First-principles data

At the r2SCAN shifted to the HSE06 gap level, Ba3Sr3Mo2N8 (P2_12_12_1) shows a refractive index in the long-wavelength limit of 2.33, an ε_inf of 5.42, a refractive index n (λ = 589 nm) of 2.46, a long-wavelength birefringence of 0.035, a birefringence at 589 nm of 0.042 and an Abbe number of 12.
At the r2SCAN+U shifted to the HSE06 gap level, KVP2O7 (P2_1/c) shows a refractive index in the long-wavelength limit of 1.64, an ε_inf of 2.69, a refractive index n (λ = 589 nm) of 1.66, a long-wavelength birefringence of 0.052, a birefringence at 589 nm of 0.062 and an Abbe number of 37.
According to r2SCAN shifted to the HSE06 gap, Ca3La2N4 (C2/m) has a refractive index in the long-wavelength limit of 3.00, an ε_inf of 8.99, a refractive index n (λ = 589 nm) of 3.33, a long-wavelength birefringence of 0.452, a birefringence at 589 nm of 1.866 and an energy at which direct absorption first reaches 1 per micrometre of 0.53 eV.
At the r2SCAN+rVV10 shifted to the HSE06 gap level, Cs2S (P63/mmc) shows a refractive index in the long-wavelength limit of 2.02, an ε_inf of 4.08, a refractive index n (λ = 589 nm) of 2.11, a long-wavelength birefringence of 0.082, a birefringence at 589 nm of 0.097 and an Abbe number of 15.
At the r2SCAN+rVV10 shifted to the HSE06 gap level, Rb3Tl3HgCl8 (R-3m) shows a refractive index in the long-wavelength limit of 1.77, an ε_inf of 3.13, a refractive index n (λ = 589 nm) of 1.81, a long-wavelength birefringence of 0.022, a birefringence at 589 nm of 0.027 and an Abbe number of 25.
According to r2SCAN+rVV10 shifted to the HSE06 gap, VTc2O8 (C2/m) has a refractive index in the long-wavelength limit of 3.56, an ε_inf of 12.7, a refractive index n (λ = 589 nm) of 1.68, a long-wavelength birefringence of 1.082, a birefringence at 589 nm of 2.417 and an energy at which direct absorption first reaches 1 per micrometre of 1.01 eV.
According to r2SCAN shifted to the HSE06 gap, sulvanite-type copper vanadium selenide has a refractive index in the long-wavelength limit of 2.84, an ε_inf of 8.09, a refractive index n (λ = 589 nm) of 3.58, an energy at which direct absorption first reaches 1 per micrometre of 2.24 eV, a calculated absorption onset relative to the band gap of 0.51 eV and an energy at which direct absorption first reaches 10 per micrometre of 2.32 eV.
According to r2SCAN+rVV10 shifted to the HSE06 gap, Ca3AsBr2Cl (P4/mmm) has a refractive index in the long-wavelength limit of 2.10, an ε_inf of 4.43, a refractive index n (λ = 589 nm) of 2.27, a long-wavelength birefringence of 0.030, a birefringence at 589 nm of 0.049 and an energy at which direct absorption first reaches 1 per micrometre of 2.53 eV.
At the r2SCAN shifted to the HSE06 gap level, Ce3CrN6 (Cmc21) shows a refractive index in the long-wavelength limit of 3.09, an ε_inf of 9.56, a refractive index n (λ = 589 nm) of 3.65, a long-wavelength birefringence of 0.128, a birefringence at 589 nm of 0.172 and an energy at which direct absorption first reaches 1 per micrometre of 2.42 eV.
In the lab, BiOF (zavaritskite, P4/nmm) shows a refractive index of 2.213 (at 589 nm). At the r2SCAN shifted to the HSE06 gap + SOC level, bismuth oxyfluoride (BiOF) (Pnma) shows a refractive index in the long-wavelength limit of 2.21, an ε_inf of 4.88, a refractive index n (λ = 589 nm) of 2.29, a long-wavelength birefringence of 0.128, a birefringence at 589 nm of 0.138 and an Abbe number of 22.
At the r2SCAN+U+rVV10 shifted to the HSE06 gap level, tungsten oxytrichloride (WOCl3) (P4_2/mnm) shows a refractive index in the long-wavelength limit of 2.26, an ε_inf of 5.12, a refractive index n (λ = 589 nm) of 2.52, a long-wavelength birefringence of 0.099, a birefringence at 589 nm of 0.128 and an energy at which direct absorption first reaches 1 per micrometre of 1.57 eV.
According to r2SCAN+rVV10 shifted to the HSE06 gap, Mg2CdCl6 (C2/m) has a refractive index in the long-wavelength limit of 1.75, an ε_inf of 3.07, a refractive index n (λ = 589 nm) of 1.77, a long-wavelength birefringence of 0.037, a birefringence at 589 nm of 0.039 and an Abbe number of 46.